First-principles data

With PBEsol+DMFT, we obtain for a phosphorus substitutional on tellurium in hafnium iron telluride (Hf$_6$FeTe$_2$) in P31m, No. 157 (1 in 6) a largest paramagnetic-state d-shell local moment at long times of 0.206 μB and a maximum instantaneous local moment of a d shell of 1.752 μB. With PBEsol+DMFT, we obtain for neutral interstitial titanium in TiZrCSe in P6$_3$mc, No. 186 (32-atom cell) a largest paramagnetic-state d-shell local moment at long times of 0.209 μB and a maximum instantaneous local moment of a d shell of 1.602 μB. With PBEsol+DMFT, we obtain for a (11$\bar{2}$0)-oriented surface of lead manganese chloride (PbMn$_2$Cl$_6$) in P$\bar{3}$1m, No. 162 (12.9 Å film) a largest paramagnetic-state d-shell local moment at long times of 4.867 μB and a maximum instantaneous local moment of a d shell of 4.880 μB. Calculations on a (11$\bar{2}$0)-oriented surface of zirconium titanium arsenide (ZrTiAs$_2$) in R3m, No. 160 (7.3 Å film) with PBEsol+DMFT yield a largest paramagnetic-state d-shell local moment at long times of 0.363 μB, a maximum instantaneous local moment of a d shell of 1.627 μB and an effective mass enhancement of 1.217. With PBEsol+DMFT, we obtain for Ba2Ti2O5 in P4/mmm a largest paramagnetic-state d-shell local moment at long times of 0.231 μB and a maximum instantaneous local moment of a d shell of 1.312 μB. With PBEsol+DMFT, we obtain for intermetallic TaNbAu$_4$ in Cmmm, No. 65 a largest paramagnetic-state d-shell local moment at long times of 0.142 μB, a maximum instantaneous local moment of a d shell of 1.764 μB and an effective mass enhancement of 1.088. Calculations on a (1 0 1)-oriented surface of intermetallic Mn$_2$AgAl$_3$ in P4/mmm, No. 123 (10.7 Å film) with PBEsol+DMFT yield a largest paramagnetic-state d-shell local moment at long times of 3.607 μB and a maximum instantaneous local moment of a d shell of 3.723 μB. Calculations on a (1 0 0)-oriented surface of Cr$_2$MnTeO$_8$ in Cmmm, No. 65 (9.5 Å film) with PBEsol+DMFT (remark: not the ground state) yield a largest paramagnetic-state d-shell local moment at long times of 2.932 μB and a maximum instantaneous local moment of a d shell of 3.101 μB. Calculations on a niobium substitutional on manganese in cesium manganese bromide (Cs$_2$MnBr$_6$) in Fm$\bar{3}$m, No. 225 (1 in 4) with PBEsol+DMFT yield a largest paramagnetic-state d-shell local moment at long times of 3.522 μB and a maximum instantaneous local moment of a d shell of 3.709 μB. With PBEsol+DMFT, we obtain for Mg5Ni3O8 in R-3m a largest paramagnetic-state d-shell local moment at long times of 1.887 μB and a maximum instantaneous local moment of a d shell of 1.914 μB. Calculations on a nitrogen substitutional on oxygen (4-fold site) in calcium scandium molybdenum oxide (Ca$_2$ScMoO$_6$) in C2/m, No. 12 (16.7% N) with PBEsol+DMFT yield a largest paramagnetic-state d-shell local moment at long times of 0.079 μB and a maximum instantaneous local moment of a d shell of 1.590 μB. With PBEsol+DMFT, we obtain for scandium chromium telluride (ScCr$_2$Te$_4$) in C2/m, No. 12 a largest paramagnetic-state d-shell local moment at long times of 3.584 μB and a maximum instantaneous local moment of a d shell of 3.772 μB. Calculations on a (1 0 0)-oriented surface of lanthanum cobalt germanide (LaCoGe$_3$) in I4mm, No. 107 (6.5 Å film) with PBEsol+DMFT yield a largest paramagnetic-state d-shell local moment at long times of 0.240 μB, a maximum instantaneous local moment of a d shell of 1.416 μB and an effective mass enhancement of 1.237. Calculations on In$_2$AlPdRh$_2$Zr$_3$ in Amm2, No. 38 with PBEsol+DMFT yield a largest paramagnetic-state d-shell local moment at long times of 0.012 μB, a maximum instantaneous local moment of a d shell of 1.226 μB and an effective mass enhancement of 1.021. With PBEsol+DMFT, we obtain for an iron substitutional on ruthenium (site 3 of 6) in intermetallic Ru$_6$NiCu$_2$Al$_5$ in P4mm, No. 99 (16.7% Fe) a largest paramagnetic-state d-shell local moment at long times of 1.402 μB and a maximum instantaneous local moment of a d shell of 2.093 μB. Calculations on intermetallic FeNi$_2$ in Cmcm, No. 63 with PBEsol+DMFT yield a largest paramagnetic-state d-shell local moment at long times of 2.397 μB and a maximum instantaneous local moment of a d shell of 2.671 μB.